SiC in P63mc, Mg on Si's site at the Si core of the basal 90° Shockley partial, 4H polytype, Burgers vector 1/3⟨1-100⟩, line along ⟨11-20⟩, glide plane (0001), core structure: glide set, with the single-period reconstruction, one defect per 12.3 Å of line; HSE06 on r2SCAN geometries (remark: not checked against measurements); equilibrium charge state q at the dislocation core for E_F = E_VBM + E_g/2 0.00 e; ground-state charge of the defect in bulk material away from the dislocation, E_F at the middle of the band gap -2 e; core-site defect level (+1/0) above bulk E_v 0.89 eV; core-site defect level (0/-1) above bulk E_v 1.93 eV; core-site defect level (-1/-2) above bulk E_v 1.99 eV; charge transition level ε(+1/0) in the bulk, relative to the VBM 0.32 eV